CH2CHCHCHO adsorbed on the Rh (111) facet; r2SCAN+rVV10//rev-vdW-DF2 (remark: the same calculation in rev-vdW-DF2 missed its lab check; the slab's lower magnetic state isn't used); E_form (ref. CH4(g), H2O(g), H2(g)) 3.43 eV
AsNbNi (Pnma, no. 62), relaxed using the r2SCAN functional, b the shortest axis and c the longest; r2SCAN + Boltzmann transport with a constant relaxation time (remark: this method missed its lab check on Hall coefficients for a constant mean free path); normal Hall coefficient at 295 K (low field along a, negative for n-type conduction) 13.4 ×10⁻¹⁰ m³/C; initial slope dρ_H/dB of the ordinary Hall resistivity for B ∥ b at 295 K (negative if electron-like) 29.7 ×10⁻¹⁰ m³/C; ordinary part of the weak-field Hall coefficient at 295 K for H//c (RH < 0 if electron-like) -21.5 ×10⁻¹⁰ m³/C; ordinary Hall coefficient R0 in the weak-field limit at 295 K, averaged over directions (negative for electron-like carriers) 7.17 ×10⁻¹⁰ m³/C
magnesium oxide, F-vacancy pair (F(O)–V(Mg)), lowest-energy structure taken separately for each charge; DFT (r2SCAN) (remark: not checked against measurements); relaxation volume at charge -1, Fermi level at the top of the valence band 2.2 Å^3; relaxation volume for q = -1, EF at the CBM -7.6 Å^3; min. slope of formation energy vs. (001) biaxial tensile strain across orientational variants of the defect, q = -1, EF = VBM -56 meV/%; biaxial strain coefficient of the defect formation energy ((001) plane, tensile positive), highest value over all orientations, charge state -1, Fermi energy at the valence-band edge -21 meV/%; rate of change of the formation energy with uniaxial-stress tensile strain along [110], q = -1, Fermi energy at the valence band edge, lowest value over orientations -26 meV/%; max ∂E_form/∂ε for [110] uniaxial stress, tension positive, maximum taken over orientations, charge state q = -1, εF = VBM -10 meV/%
the gas-phase ligand exchange Si(CH3)3(N(CH3)2) + SiH3N(CH3)2 → Si(CH3)2(N(CH3)2)2 + SiH3CH3; ωB97M-V//ωB97X-D3(BJ) (remark: not checked against measurements); enthalpy change of the reaction at 298 K -19.7 kJ mol⁻¹; ΔG of reaction at 100 °C and 1 bar -10.2 kJ mol⁻¹; ΔG of reaction at 200 °C and 1 bar -7.2 kJ mol⁻¹; ΔG of reaction at 300 °C and 1 bar -4.2 kJ mol⁻¹; ΔG of reaction at 400 °C and 1 bar -1.0 kJ mol⁻¹
the reaction WOCl4* + BH2* → WOCl3* + BH2Cl* on W(110); harmonic transition-state theory on optB88-vdW//rev-vdW-DF2 (remark: the same calculation in rev-vdW-DF2 missed its lab check on barriers; only an estimate, as no saddle converged; further bonds break past the saddle); common logarithm of the rate constant of the forward reaction in s⁻¹ per site, at 200 °C and unit coverages 7.9; common logarithm of the rate constant of the forward reaction in s⁻¹ per site, at 300 °C and unit coverages 8.7; common logarithm of the rate constant of the forward reaction in s⁻¹ per site, at 400 °C and unit coverages 9.2; log₁₀(k_−1/s⁻¹), reverse step, per site with θ = 1 for each reacting adsorbate, T = 300 °C 5.9
wurtzite-type AlN with scandium substituted on 16.7% of the cation sites, (0001) film, in-plane biaxial strain +2%, a single quasi-random Al40Sc8N48 configuration; r2SCAN+rVV10; effective coordination of Al atoms 4.0; average bond length of Al 1.914 Å; effective coordination of Sc atoms 4.0; average bond length of Sc 2.086 Å; effective coordination of N atoms 3.9; average bond length of N 1.932 Å
SF4 adsorbed on hydroxylated α-cristobalite SiO2(101) with 4.9 single Si–OH groups per nm², molecular adsorption, coverage 0.61 nm⁻²; ωB97M-V//r2SCAN+rVV10 (remark: the same calculation in r2SCAN+rVV10 missed its lab check); adsorption energy (negative if bound) -0.50 eV
the gas-phase ion-pair formation e⁻ + SnCl2Br2 → SnCl2Br⁺ + Br⁻ + e⁻; CCSD(T)//ωB97X-D3(BJ) (remark: not checked against measurements); 0 K thermochemical limit for the reaction 8.25 eV
N-covered Ni(111) surface (atomic N adlayer), in-plane cell area 0.85 nm²; r2SCAN+rVV10//rev-vdW-DF2 (remark: not checked against measurements; lies above a mixture of thinner and denser layers in rev-vdW-DF2; its magnetic state may differ from rev-vdW-DF2's); mean reaction energy per adsorbate for forming the adlayer from N2(g), at 11.8 nm⁻² 0.20 eV; mean reaction energy per adsorbate for forming the adlayer from N2(g), at 17.7 nm⁻² 1.18 eV
splitting of SiH3SiH2* into SiH3* + SiH2* on the mixed cobalt/silicon-terminated CoSi(100) surface; r2SCAN+rVV10//rev-vdW-DF2 (remark: not checked against measurements; the slab's lower magnetic state isn't used); ΔE of reaction with adsorbates at infinite separation 0.17 eV
bilayer of a-HfO2 on top of a-InGaZn4O7, O atom (bonded to 3 Hf at 2.04 to 2.21 Å; 1.8 Å into the amorphous HfO2 from the interface) in a stack; hybrid DFT (HSE06) (remark: one small model of the interface); ground-state intrinsic atomic orbital charge q_IAO of O -0.80 e
niobium (Im-3m, no. 229), F substituting for Nb in an off-center position; DFT (r2SCAN) (remark: not checked against measurements); relative formation energy of F (most stable site = 0) 1.27 eV
molybdenum (Im-3m, no. 229), freestanding (111) thin film (t = 2.28 nm), 25 monolayers, 300 K, transport along [10-1]; PBEsol + non-self-consistent spin-orbit coupling on rescaled r2SCAN geometries (remark: not checked against measurements); Sharvin conductance per width GSh/W at a Fermi-level offset of -0.2 eV 15.8 G₀/nm; Sharvin conductance per width GSh/W at a Fermi-level offset of -0.1 eV 15.2 G₀/nm; Sharvin conductance per width GSh/W at a Fermi-level offset of +0.1 eV 13.4 G₀/nm; Sharvin conductance per width GSh/W at a Fermi-level offset of +0.2 eV 15.3 G₀/nm
bulk SiGe (F-43m) in which 0.926% of the germanium sites are occupied by boron (impurity density 2.2×10²⁰ cm⁻³), periodically doped ordered alloy, neutral impurities, r2SCAN cell parameters from before doping, excluding SOC; TASK on r2SCAN geometries (remark: not checked against measurements); energy of the L-point electron valley measured from the conduction-band edge, without doping 0.541 eV; Δ(EL − Ec) of the L conduction valley on doping -0.006 eV
the gas-phase reaction Al(dmap)I2 → Al(CH3NCH2CH(CH3)O)I2 + CH3, dmap: 1-dimethylamino-2-propoxide; ωB97M(2)//PBE0-D3(BJ) (remark: not checked against measurements); reaction enthalpy ΔrH at T = 298 K 337.3 kJ mol⁻¹
Ti2CN (I41/amd), Al on N's site, an ordered alloy; DFT (r2SCAN); net Bader charge of aluminum -0.07 e; Al magnetic moment 0.0 Bohr magnetons; defect relaxation volume 13.4 Å^3; d_min(Al-Ti) 2.35 Å; d_min(Al-C) 3.04 Å
gallium zinc oxide (amorphous, 2 Ga per 1 Zn), O atom (bonded to 2 Ga and 1 Zn; 2.84 Å from the defect) at an O vacancy holding one H (charge +1; as H on metal; the missing O was bonded to 3 Ga; nearest metals Ga at 1.8 Å, Ga at 2.0 Å, Ga at 2.3 Å, Zn at 3.2 Å and Ga at 3.3 Å); DFT (r2SCAN) (remark: not checked against measurements; a learned potential made the glass; without the cell's charged background, about 0.2 eV higher per unit of positive charge; with the core hole its sign may differ); initial-state ΔBE(O 1s) vs. the O mean in the defect-free film -0.07 eV; initial-state oxygen 1s core-electron binding energy minus that of the same atom without the defect 0.00 eV
SiO2 on Si(001) under 1.5% biaxial tension, O dangling bond (backed by one Si) (charge -1; 5.5 Å into the amorphous SiO2 from the interface; nearest its centre are O at 0.0 Å, Si at 1.5 Å and O at 2.7 Å) in a stack; PBEsol on HSE06 geometries (remark: atoms' shifts narrowly missed their lab check; one small model of the interface); initial-state Si 2p binding energy shift due to the defect, for a single atom 3.6 Å from the defect centre -0.92 eV; initial-state O 1s binding energy shift due to the defect, for a single atom 3.8 Å from the defect centre -0.80 eV; initial-state Si 2p binding energy shift due to the defect, for a single atom 3.9 Å from the defect centre -0.83 eV; initial-state O 1s binding energy shift due to the defect, for a single atom 3.9 Å from the defect centre -0.81 eV; initial-state O 1s binding energy shift due to the defect, for a single atom 4.1 Å from the defect centre -0.74 eV
P(CH3)3 adsorbed on θ-CuAl2(001) with Al termination; rev-vdW-DF2 (remark: this method missed its lab check); adsorption energy E_ads (negative = bound) -1.19 eV; E_form (ref. CH4(g), PH3(g), H2(g)) 0.16 eV
hydroxylated monoclinic HfO2(-111), with 2.3 terminal OH and 2.3 bridging OH per nm², C atom (bonded to 3 H and C) of intact adsorbed butanal, coverage 0.76 per nm²; r2SCAN ΔSCF on r2SCAN+rVV10 geometries (remark: its lab check passed, but had no case like this; a bond of the surface opens); C 1s binding energy (referenced to the vacuum level of the adsorbate-free surface, calibrated to one measured line) 289.75 eV
NH2/H-terminated AlN(10-10) (one NH2 on each surface Al, one H on each surface N), band of the Al-N stretch of NH2 bonded to Al (mixed with the motion of the slab's own bonds; one mode per cell) at the reacting site after the step N-H* + Hf(NMe2)4 → N-Hf(NMe2)3* + HNMe2, in-plane cell area of 0.9 nm²; DFT-PBEsol (remark: not checked against measurements; the product may have lower forms; rough, from few k-points); total in-plane IR intensity per cell (both components added) 4.8 km/mol
pristine (001) facet of monoclinic-phase WO3, ordered monolayer of the amine C8H19N (R-NH2 → RNH2*, R = octyl); r2SCAN+rVV10 on rev-vdW-DF2 geometries (remark: this kind of calculation missed its lab check); surface coverage giving the lowest energy per molecule, out of 1.84 and 3.69 1.84 molecules/nm²
BN (F-43m), H on N's site, charge +2, no free-carrier scattering; HSE06 (partly with r2SCAN force constants) + T-matrix and Boltzmann transport (remark: the same calculation in r2SCAN missed its lab check on dopants that give free carriers; the defect's scattering is probably a little low; from a small supercell, whose images affect the defect strongly; rough, as a distortion around the defect is nearly unstable); 300 K lattice thermal conductivity at a defect density of 1E17 cm-3 902 W m-1 K-1; lattice thermal conductivity at 300 K for a defect concentration of 1 × 10¹⁸ cm⁻³ 879 W m-1 K-1; lattice thermal conductivity κl (300 K, 1e19 defects/cm³) 726 W m-1 K-1; lattice thermal conductivity at 300 K for a defect concentration of 1 × 10²⁰ cm⁻³ 376 W m-1 K-1; 300 K lattice thermal conductivity at a defect density of 1E21 cm-3 132 W m-1 K-1
C2H4 adsorbed on Si(100)-(2×1), with one Cl on each dimer atom, coverage 0.85 per nm², reacted: 2 of its C on 1 Si, inserted into a surface bond, and in the surface 1 Si-Si bond opened; RPBE-D3//r2SCAN+rVV10 (remark: not checked against measurements; other products may be lower); adsorption energy with surface reaction, referenced to the gas-phase molecule (exothermic negative) -0.13 eV
N overlayer of adatoms on Si-terminated Mo5Si3(110), in-plane cell area 1.01 nm²; harmonic free energies on RPBE//rev-vdW-DF2 (remark: not checked against measurements; rough, and ignores reactions); steady coverage at thermodynamic equilibrium under 10 Pa N2 at 200 °C 0.0 per nm²; steady coverage at thermodynamic equilibrium under 10 Pa N2 at 300 °C 0.0 per nm²; steady coverage at thermodynamic equilibrium under 10 Pa N2 at 400 °C 0.0 per nm²
InGaZnO4 in the amorphous state, Zn atom (bonded to 4 O; to 5 O without the defect; 3.46 Å from the defect) at interstitial H (charge -1; as H on metal; nearest metals Ga at 1.6 Å, Zn at 1.7 Å, In at 2.9 Å, Zn at 3.0 Å and Zn at 3.5 Å); HSE06 on r2SCAN geometries (remark: such values missed their lab check; a learned potential made the glass; usually not the lowest form at this charge; includes a lasting rearrangement of the glass); ⁶⁷Zn quadrupolar coupling constant C_Q 25.8 MHz
reaction Ni(CH2CHCH)(Cp)* → Ni(Cp)* + CH2CHCH* on Ni/Si-terminated NiSi(111); optB88-vdW//rev-vdW-DF2 (remark: the same calculation in rev-vdW-DF2 missed its lab check); energy barrier for the surface reaction from the adsorbed initial state 0.44 eV
nickel monoaluminide (Pm-3m, no. 221), freestanding (110) thin film (t = 1.21 nm), slab of 6 atomic layers, ordered N adlayer (8.6 atoms/nm²) on the top surface, 300 K, transport along [001]; PBEsol on rescaled r2SCAN geometries (remark: not checked against measurements); width-normalized ballistic conductance 12.6 G₀/nm; ballistic conductance per unit area 0.801 ×10¹⁵ S/m²; ballistic conductance per unit area normalised by its bulk value 0.805; electrical conductivity normalized to the bulk value for the same constant relaxation time 0.540; ballistic conductance normalised by that of the bare film for the same transport direction 0.801
the reaction cyclo[C(CCH2)CHCH(O)CHCH]* + O* → cyclo[C(CCH)CHCH(O)CHCH]* + OH* on Ru(10-11); harmonic transition-state theory on RPBE//rev-vdW-DF2; common logarithm of the rate constant of the forward reaction in s⁻¹ per site, at 200 °C and unit coverages -2.2; common logarithm of the rate constant of the forward reaction in s⁻¹ per site, at 300 °C and unit coverages 0.4; common logarithm of the rate constant of the forward reaction in s⁻¹ per site, at 400 °C and unit coverages 2.2; log₁₀(k_−1/s⁻¹), reverse step, per site with θ = 1 for each reacting adsorbate, T = 300 °C 2.7
an O vacancy with added 2 H near the interface of amorphous SiO2 on amorphous InGaZnO4 (model 2), 0.5 Å into the amorphous InGaZnO4 from interface 2; HISS (remark: one site in one model; the glass itself may hold the carrier; the passivant doesn't stay bonded at the defect; a nearby site is lower; a lower state of another sort isn't counted; includes a wider rearrangement of the stack; an unsure charge correction; the same calculation in HSE06 missed its lab check); ε(+4/+2) − E_VBM, a-InGaZnO4 3.04 eV
germanium (Fd-3m, no. 227), struck Ge lattice atom, PKA bonded to 4 Ge, 144-atom supercell, T = 0 K, recoil about 3° off [-1-1-1] and 69° from the direction to a bonded neighbor, impact parameter 2.1 Å with the Ge atom 4.2 Å ahead, single trajectory at a PKA energy of 9.95 eV; DFT (r2SCAN) (remark: not checked against measurements); stored energy of the relaxed damage 6.01 eV
cristobalite-like germanium diselenide (I-42d, no. 122), As at the Ge position (As(Ge)), using elemental reference phases for the atomic chemical potentials; r2SCAN+rVV10 with HSE06 band edges (remark: not checked against measurements); formation energy ΔEf with the Fermi level at the center of the bandgap 1.48 eV; stable charge state q at midgap EF -1 e